DFT results

According to binary-encounter-Bethe (BEB) theory on Hartree-Fock orbitals with an ωB97M-V threshold, gaseous Ti(OH) (name: hydroxotitanium) (remark: not checked against measurements; Hartree-Fock's electronic state may differ from DFT's; a ground state's spin is unsure) has a total EI cross section (50 eV) of 6.14 Å², a total EI cross section (70 eV) of 6.28 Å², a total EI cross section (100 eV) of 6.07 Å², a total EI cross section (200 eV) of 4.91 Å², a total EI cross section (500 eV) of 2.98 Å² and a total EI cross section (1000 eV) of 1.84 Å².
At the binary-encounter-Bethe (BEB) theory on Hartree-Fock orbitals with an ωB97M-V threshold level, gaseous GeI (name: iodogermylidyne radical) (remark: not checked against measurements) shows a total EI cross section (50 eV) of 9.80 Å², a total EI cross section (70 eV) of 9.38 Å², a total EI cross section (100 eV) of 8.39 Å², a total EI cross section (200 eV) of 5.91 Å², a total EI cross section (500 eV) of 3.17 Å² and a total EI cross section (1000 eV) of 1.85 Å².
At the binary-encounter-Bethe (BEB) theory on Hartree-Fock orbitals with an ωB97M-V threshold level, gaseous FeCp(CO) (name: carbonyl(cyclopentadienyl)iron) (remark: not checked against measurements; Hartree-Fock's electronic state may differ from DFT's) shows a total EI cross section (50 eV) of 14.5 Å², a total EI cross section (70 eV) of 15.7 Å², a total EI cross section (100 eV) of 15.7 Å², a total EI cross section (200 eV) of 13.0 Å², a total EI cross section (500 eV) of 8.00 Å² and a total EI cross section (1000 eV) of 4.96 Å².
At the binary-encounter-Bethe (BEB) theory on Hartree-Fock orbitals with an ωB97M-V threshold level, gaseous WMe3 (name: trimethyltungsten) (remark: not checked against measurements; Hartree-Fock's electronic state may differ from DFT's) shows a total EI cross section (50 eV) of 14.6 Å², a total EI cross section (70 eV) of 15.1 Å², a total EI cross section (100 eV) of 14.5 Å², a total EI cross section (200 eV) of 11.3 Å², a total EI cross section (500 eV) of 6.55 Å² and a total EI cross section (1000 eV) of 3.95 Å².